crystal; symmetry; case; method; remark; result
Y3InN2; P63/mmc; Hf substituting for Y (6-fold site), 1 in 18; DFT-PBEsol; -; energy of substitution 0.07 eV
Sr2Au4ZnGe3; P-4m2, No. 115; neutral Ge self-interstitial, 30-atom supercell, elemental reference states; DFT-PBEsol; -; ΔEf 1.97 eV
CaCuIn2(010) surface; Cmcm, No. 63; 16.0-Å-thick slab; DFT-r2SCAN; -; D(E) averaged from about 0.2 eV below to about 0.2 eV above EF 0.324 states/eV per atom
corundum-type V2O3; R-3c, No. 167; In substitutional on vanadium, substitution level 1/16; DFT-r2SCAN; -; energy of substitution 2.60 eV
Y3Au2Zn; P4/mmm, No. 123; -; r²SCAN+SOC; -; D(E) averaged from about 0.2 eV below to about 0.2 eV above EF 0.593 states/eV per atom
MoPt4(100) surface; I4/m, No. 87; 15.5-Å-thick slab; GAM; -; electron work function 5.01 eV
Mg3Rh2Zn4(100) surface; C2/m, No. 12; 16.6-Å-thick slab; r²SCAN+SOC; -; calculated energy band gap 0.00 eV
AgAsS; Pnma; Bi substituting for As, 1 in 8; PET-OMat-S (machine-learned potential); -; energy of substitution 0.10 eV
Sc6PtSe5; C2/m; neutral Se vacancy (site 3 of 3), 36-atom cell; DFT-r2SCAN; -; D(E) averaged from about 0.4 eV below to about 0.4 eV above EF 0.502 states/eV per atom
Ni6GeTe2; I4mm; (100) surface, 5.5 Å film; HSEsol; -; calculated energy band gap 0.00 eV
EuCuSb; P63/mmc, No. 194; Pb substitutional on Sb, substitution level 1/8; PBEsol+SOC; doubtful; D(E) averaged from about 0.4 eV below to about 0.4 eV above EF 2.014 states/eV per atom
Li3Tl2Br5; C2/m; neutral Br vacancy (site 3 of 3), 30-atom cell; DFT-PBEsol; -; "calculated largest spacing between adjacent energy levels near the Fermi level 2.139 eV; calculated HOMO-LUMO gap 0.000 eV"